First-principles data

According to r2SCAN, harmonic, the lithium lanthanum tin telluride LiLa$_{3}$SnTe$_{3}$ [P2$_{1}$/m, monoclinic] (element: Li) has a root-mean-square displacement of Li along one axis at 298 K by r2SCAN of 0.280 Å.